Calculated properties

Within r²SCAN, a 2D sheet of S4 Sn1 Ti1 (-1.2% biaxial strain in its plane) is found to have an IP of 6.62 eV.
Ge2 Th1 (I4₁/amd) (-1.5% biaxial strain in the (001) plane) was studied in SevenNet-0 (machine-learned potential), where its strain energy per atom equals 3.649 meV atom⁻¹ and its average in-plane stress (σ_xx + σ_yy)/2 (tensile > 0) equals -1.740 GPa.